First-principles data

According to TASK, Ba3Nb2O9Sr in P321, no. 150 has a theoretical smallest vertical gap minus fundamental gap at the TASK level of 0.09 eV.